Simulation summary

Within B3LYP-D4/C-PCM, the first transition state in the aqueous oxidation of the Si-H bond of SiH(SiH3)2-H (a cluster model of silicon) by HO2⁻ (6 further explicit waters, etchant at 1 mol/L, multistep oxidation; at this point: Si-O forms) is found to have a Si-H distance (bond to the leaving group) of 1.489 Å, a magnitude of the imaginary frequency of 56 cm-1, a Si-O distance (forming bond) of 2.310 Å and an angle between the forming bond and the bond to the leaving group of 76 degrees.
The reaction Al-O + NH3 → Al-NH2 + H-O of one molecule with one Al-O bond in non-crystalline Al$_{2}$SiO$_{5}$ (molecule-free starting geometry, one bond chosen for a low-lying saddle point: length 1.7 Å, target Al attached to 4 O, departing O attached to 2 Al at 126° relative to the bond) was studied in r2SCAN+rVV10 (remark: a learned potential made the glass), where its Bader charge of the attacked Al equals 2.48 e and its Bader charge of the leaving O equals -1.62 e.
Within r2SCAN+rVV10, the reaction Mg-O + HF → Mg-F + H-O of one molecule with one Mg-O bond in non-crystalline MgAl$_{2}$O$_{4}$ (one representative 2.32 Å Mg–O bond, attacked Mg bonded to 6 O, leaving O bonded to 2 Al and 2 Mg at 84°, 91° and 134° to the bond, before the molecule arrives) (remark: a learned potential made the glass) is found to have a Bader charge of the attacked Mg of 1.70 e and a Bader charge of the leaving O of -1.68 e.
the Ni_n cluster (n = 2) adsorbed on a 1T-phase PtSe$_{2}$ monolayer (best structure from the search, no reaction with the substrate) was studied in rev-vdW-DF2 (remark: the same calculation in r2SCAN+rVV10 missed its lab check; rests on an intact structure that is metastable against reacting with the surface; a cluster changed between flat and heaped in this method), where its binding energy per atom against isolated adatoms (positive if bound) equals 0.06 eV, its energy to detach one atom as an isolated adatom equals 0.12 eV and its energy per atom relative to the bulk metal equals 1.87 eV.
Within rev-vdW-DF2//r2SCAN+rVV10, the reaction SiCl3CH3(g) → SiCl2CH3* + Cl* (dissociative adsorption) at the two atoms of one dimer (bare Si and bare Si) on otherwise H-covered 3C-SiC(001)-2×1 (1.52 nm² surface cell) (remark: not checked against measurements) is found to have an adsorption energy before reaction (negative if bound) of -0.51 eV and a reaction energy (from the separated reactants to the product) of -2.55 eV.
Within HISS, C substituting for Si paired with Ge substituting for Si in alpha-quartz SiO$_{2}$ (space group P3$_{2}$21, no. 154) (spin magnetic moments of 1 and 0 μB in charge states -1 and -2, respectively) (remark: one charge is never the lowest (negative U); the same atoms are lower as another defect; such values missed their lab check) is found to have a vertical photoionization energy (electron release from charge -2) of 3.76 eV and a vertical emission energy if radiative (hole capture at charge -2) of 5.21 eV.
an O vacancy near the interface of SiO$_{2}$ on Si$_{0.75}$Ge$_{0.25}$(001) strained to Si (4.2 Å from interface 1 on the amorphous SiO$_{2}$ side, site bound to 2 Si, Fermi energy at the Si$_{0.75}$Ge$_{0.25}$ valence band edge, chemical potential from molecular O$_{2}$) was studied in r2SCAN (remark: one site in one model; not checked against measurements), where its formation energy (charge 0) equals 5.52 eV.
Within harmonic transition-state theory on r2SCAN+rVV10//rev-vdW-DF2, the SiH$_{2}$I$_{2}$* → SiHI$_{2}$* + H* step on a CoSi(100) slab with Co/Si termination and 0.6 iPr-dad per nm² already adsorbed (1.56 nm² cell, iPr-dad: 1,4-diisopropyl-1,4-diazabutadiene) (remark: the same calculation in rev-vdW-DF2 missed its lab check on clean surfaces' barriers; an adsorbed state may be short-lived; the slab's lower magnetic state isn't used) is found to have a log10 of the backward rate constant in s⁻¹ (300 °C, per site at unit coverages) of 8.0.